Simulation summary

Crystal, Space group, Case, Theory, Remark, Result
Pd7ScP2, I4/mmm, -, DFT (PBEsol), -, D(E) averaged from about 0.4 eV below to about 0.4 eV above EF 0.362 states/eV per atom
Mg2Sc3Cu, P4/mmm, "(110) surface, 6.9 Å film", SevenNet-l3i5 (machine-learned potential), -, surface energy per unit area 0.85 J/m2
InIrMg2O6, R3, "Ir_i^× center, 40-atom cell", vdW-DF-cx, not the ground state, net spin magnetization integrated over the cell 3 μB; highest spin magnetic moment among all atomic sites 0.624 μB
BaZrGeO5, C2/c, -, r2SCAN meta-GGA, -, unit-cell edge length a 7.157 Å; b lattice parameter 9.602 Å; c-axis lattice parameter 7.638 Å
MoNb4CN4, P3m1, "V_C^× center, 40-atom cell, from the pure elements", optB88-vdW, doubtful: it includes the strain energy of another functional's geometry, formation energy 2.73 eV
AlFe2CrB4, Pmmm, -, WC, -, D(E) averaged from about 0.4 eV below to about 0.4 eV above EF 0.507 states/eV per atom; spin polarization near the Fermi level 3.24 %; highest spin magnetic moment among all atomic sites 1.290 μB
TiHfY4Ca2P8, C2/m, -, r2SCAN meta-GGA, -, D(E) averaged from about 0.4 eV below to about 0.4 eV above EF 0.156 states/eV per atom; mixing energy relative to CaY2HfP4 and CaY2TiP4 in the P2/m structure 1.583 meV atom⁻¹
NbMnRuIr, F-43m, "neutral Ir-on-Ru antisite, 32-atom cell", DFT (PBEsol), -, D(E) averaged from about 0.4 eV below to about 0.4 eV above EF 0.499 states/eV per atom; spin polarization near the Fermi level 7.76 %; net spin magnetization integrated over the cell 38.2 μB; highest spin magnetic moment among all atomic sites 3.708 μB
Rb2Li2ZrTe4, C2, "neutral Te vacancy, 36-atom cell, from the pure elements", DFT (PBEsol), -, formation energy 3.48 eV
In4P3As, P-4m2, "V_P^× center (site 1 of 2), 32-atom cell, from the pure elements", BEEF-vdW, doubtful: it includes the strain energy of another functional's geometry, formation energy 2.05 eV
MnWVTi(110), F-43m, 4.2 Å film, HSE06 hybrid DFT, -, WF 4.45 eV
Nb3Rh, Pm-3n, "Sb substituting for Rh, 1 in 8", HISS, -, D(E) averaged from about 0.4 eV below to about 0.4 eV above EF 0.526 states/eV per atom
La2AgCu3Al4, P-4m2, -, r2SCAN meta-GGA, -, D(E) averaged from about 0.4 eV below to about 0.4 eV above EF 0.586 states/eV per atom
ZnMg3Ba4Ge4, Imm2, -, rev-vdW-DF2, doubtful: it includes the strain energy of another functional's geometry, ΔHf -0.50 eV per atom
BaSeS, Cmcm, "ultrathin sheet, 2 layers", HLE17, -, ionization potential (IP) 5.97 eV
U2O2Te, I4/mmm, "(101) surface, 7.4 Å film", r2SCAN meta-GGA, -, highest spin magnetic moment among all atomic sites 2.740 μB